Computed values

compound & system & functional & remark & result \\
\hline
Si(001) 2×1 surface with the first layer replaced by Ge, without co-adsorbates & reaction SiHCl2* → SiCl2* + H* (decomposition of an adsorbed fragment; the group's H moves to a surface Ge atom that is two bonds from its site, and its Si atom bonds to a surface Ge atom that is three or more bonds from its site) at the two atoms of one dimer (Ge-SiHCl2 and Ge-H), in-plane supercell area 2.36 nm² & transition-state theory on HSE06-D3(BJ)//r2SCAN+rVV10 & r2SCAN+rVV10 missed its lab check on barriers; a bare dimer is flat rather than buckled in some state; a lower path may exist; a spin crossing wasn't calculated; its electronic state is in doubt & log10 of k in 1/s for the activated step at a temperature of 400 °C 0.2; log10 of k in 1/s for the activated step at a temperature of 600 °C 3.1; log10 of k in 1/s for the activated step at a temperature of 800 °C 4.8; log10 of k in 1/s for the activated step at a temperature of 1000 °C 6.1 \\
amorphous InGaZnO$_{4}$ generated with a cooling rate of 270 K/ps & In atom (bonded to 6 O; 3.88 Å from the defect) at an O vacancy holding two H (charge 0; as two H on metals; the missing O was bonded to 2 Ga and 1 Zn; nearest metals Zn at 1.8 Å, Ga at 2.0 Å, Ga at 2.2 Å, In at 3.6 Å and Zn at 3.7 Å) & LAK on r2SCAN geometries & such values missed their lab check, which had only other elements; a learned potential made the glass; includes a lasting rearrangement of the glass & ¹¹⁵In NQCC (C_Q) 149 MHz \\